{"compound": "Na4LiI5", "space_group": "Immm", "system": "(010) surface, 12.7 Å film", "method": "WC", "remark": "doubtful: it includes the strain energy of another functional's geometry", "surface energy γ [J m-2]": 0.13}